reaction Mo(PhMe)2* → Mo(cyclo[C(CH2)CHCHCHCHCH])(PhMe)* + H* on Mo(110) precovered with 9.1 NH per nm², slab area 1.75 × 10⁻¹⁴ cm² per cell / r2SCAN+rVV10//rev-vdW-DF2 (remark: the same calculation in rev-vdW-DF2 missed its lab check on clean surfaces' barriers; the layer has a lower arrangement that the search missed; the barrier may be too high, as the path starts above the reactants' lowest state; the layer rearranges into a higher form than its reference, and a lower one may exist) / forward barrier E_a,fwd, referenced to the adsorbed reactant 0.86 eV / E_TS(covered) − E_TS(clean), both relative to the gas phase 1.58 eV
H transfer from adsorbed SiH3N(C(CH3)(NCH(CH3)2))(CH(CH3)2) to the Co/Si-terminated CoSi(100) surface (forming SiH2N(C(CH3)(NCH(CH3)2))(CH(CH3)2)* and H*) / RPBE//rev-vdW-DF2 (remark: a lower, chelated state may have been missed; it probably has a faster way to split) / forward barrier E_a,fwd, referenced to the adsorbed reactant 0.27 eV
Ru(acac)2(CO)2* → Ru(acac)(CO)2* + acac* on Ru(10-15) with 8.9 H nm⁻² preadsorbed, 1.69 nm² cell, acac: acetylacetonate / optB88-vdW//rev-vdW-DF2 (remark: the same calculation in rev-vdW-DF2 missed its lab check on clean surfaces' barriers; the barrier may be too high, as the path starts above the reactants' lowest state; DFT didn't follow the whole path) / forward barrier E_a,fwd, referenced to the adsorbed reactant 0.67 eV
ring-opening step cyclo[CH(O)CHCHCHCHCH]* -> CHCHCHCHCHCHO* on the Rh(100) surface / RPBE//rev-vdW-DF2 / forward barrier E_a,fwd, referenced to the adsorbed reactant 0.84 eV
CNH2* → CNH* + H* on Al/Cu-terminated η2-CuAl(001) (axes b < c < a) / rev-vdW-DF2 (remark: this method missed its lab check) / forward barrier E_a,fwd, referenced to the adsorbed reactant 1.25 eV
the reaction Ni(CH2CHCH2)(Cp)* → Ni(CH2CHCH)(Cp)* + H* on Ni-terminated δ-Ni2Si(100) (axes b < a < c) precovered with 4.8 I per nm², 1.05 nm² cell / r2SCAN+rVV10//rev-vdW-DF2 (remark: the same calculation in rev-vdW-DF2 missed its lab check on clean surfaces' barriers; the barrier may be too high, as the path starts above the reactants' lowest state; the layer rearranges into a higher form than its reference, and a lower one may exist) / forward barrier E_a,fwd, referenced to the adsorbed reactant 1.24 eV / apparent activation energy relative to the gas-phase reactant 0.25 eV
the reaction Ir(cyclo[CCHCHCHCH])(C2H4)2* → Ir(C2H4)2* + cyclo[CCHCHCHCH]* on Ir(100) / r2SCAN+rVV10//rev-vdW-DF2 (remark: the same calculation in rev-vdW-DF2 missed its lab check; an adsorbate's ring lies on the surface, and has nearly left its metal) / forward barrier E_a,fwd, referenced to the adsorbed reactant 0.49 eV
reaction Al(N(CH3)2)(dmap)* → Al(N(CH3)2)* + dmap* on Al/Cu-terminated θ-CuAl2(101), dmap: 1-dimethylamino-2-propoxide / rev-vdW-DF2 (remark: this method missed its lab check; DFT didn't follow the whole path) / forward barrier E_a,fwd, referenced to the adsorbed reactant 1.48 eV
the reaction CH2CH* → C2H2* + H* on Si-terminated HfSi(210) (axes b < c < a) / optB88-vdW//rev-vdW-DF2 (remark: the same calculation in rev-vdW-DF2 missed its lab check) / forward barrier E_a,fwd, referenced to the adsorbed reactant 1.11 eV
SiHCH2CHCH2* → CH2CHCH2* + SiH* on the Ni/Si-terminated NiSi(010) surface (b < a < c) / optB88-vdW//rev-vdW-DF2 (remark: the same calculation in rev-vdW-DF2 missed its lab check) / forward barrier E_a,fwd, referenced to the adsorbed reactant 1.01 eV
reaction AlH3(N(CH3)3)* → AlH2(N(CH3)3)* + H* on Al-terminated Al3Ti(110) precovered with 7.1 Br per nm², slab area 1.4 × 10⁻¹⁴ cm² per cell / RPBE//rev-vdW-DF2 (remark: the surface itself rearranges; an adsorbed state may be short-lived; the layer has a lower arrangement that the search missed; the layer rearranges into a higher form than its reference, and a lower one may exist; the search may have missed a lower arrangement of the layer; may include a further rebuilding of the surface) / forward barrier E_a,fwd, referenced to the adsorbed reactant 0.68 eV
dissociation of adsorbed Hf(NH3)Br2 into adsorbed Hf(NH2)Br2 and H on the Hf/N-terminated HfN(100) surface / rev-vdW-DF2 (remark: this method missed its lab check; the barrier may be too low, as DFT didn't follow the whole path) / forward barrier E_a,fwd, referenced to the adsorbed reactant 0.62 eV
bond scission in Ru(CO)5* to give Ru(CO)4* and CO* on Al-terminated RuAl(100) with a pre-existing H adlayer of 16.1 atoms per nm², slab area 1.61 × 10⁻¹⁴ cm² per cell / optB88-vdW//rev-vdW-DF2 (remark: the same calculation in rev-vdW-DF2 missed its lab check on clean surfaces' barriers) / forward barrier E_a,fwd, referenced to the adsorbed reactant 0.44 eV / E_TS(covered) − E_TS(clean), both relative to the gas phase -0.07 eV